{"formula": "NiPdPtFe", "sg": "Pmm2, orthorhombic", "case": "+3.6% biaxial strain in the (001) plane, other dimensions held", "xc": "EAM (force field)", "ΔE vs. the undeformed cell [meV/atom]": 37.41, "direction-averaged in-plane stress σip (positive for tension) [GPa]": 12.06}
{"formula": "PHF2", "sg": "P212121, orthorhombic", "case": "-1% biaxial strain in the (001) plane", "xc": "PET-MAD-S 1.6+D3(BJ) (machine-learned potential)", "ΔE vs. the undeformed cell [meV/atom]": 0.209, "direction-averaged in-plane stress σip (positive for tension) [GPa]": -0.259}